We ran r2SCAN on O at the Σ17 (530)[001] symmetric tilt grain boundary in bcc Mo (interstitial, 1.15 solute atoms per nm²) and found that its minimum O-Mo distance is 2.01 angstrom, its Bader charge q_B of the O impurity is -1.24 e and its grain boundary expansion relative to the clean boundary, measured along the boundary normal is 0.06 angstrom.